Calculated properties

Formula & Space group & System & Theory & Remark & Electronic density of states near the Fermi level (within about 0.2 eV) [states/eV per atom] \\
\hline
Al5 Si1 & P6̄2m & - & OFR2 & - & 0.448 \\
As2 Cu2 Sr1 (100) surface & P4/nmm & d_slab = 8.5 Å & r2SCAN meta-GGA & - & 0.493 \\
Ag1 As2 Li1 Ra1 (100) surface & I4̄m2 & d_slab = 6.9 Å & HISS & - & 0.157 \\
Ag2 Ba1 Sb2 (110) surface & P4/nmm & d_slab = 7.2 Å & DFT (PBEsol) & - & 0.532 \\
Pt3 Rh5 (110) surface & P4/mmm & d_slab = 7.7 Å & HSE06 hybrid DFT & doubtful & 0.967 \\
Ti4Mo & P21/m & (100) surface, 8.9 Å film & HSE06 hybrid DFT & - & 0.823 \\
Pd8 Rh1 (110) surface & I4/mmm & d_slab = 17.4 Å & DFT (PBEsol) & - & 2.168 \\
Ag2 Se1 Te2 (001) surface & C2/m & d_slab = 17.1 Å & DFT-LDA & - & 0.661 \\
Ag5 Ca6 Ir1 (100) surface & Cmmm & d_slab = 7.6 Å & r2SCAN meta-GGA & doubtful & 0.448 \\
In1 Se4 Y5 (001) surface & I4/m & d_slab = 8.7 Å & MS-B86bl & - & 0.375 \\
Co1 Ru1 Sc4 (100) surface & I422 & d_slab = 6.3 Å & HSE06 hybrid DFT & - & 0.670 \\
Ru1 V3 (110) surface & Fm3̄m & d_slab = 6.3 Å & mBEEF & - & 1.226 \\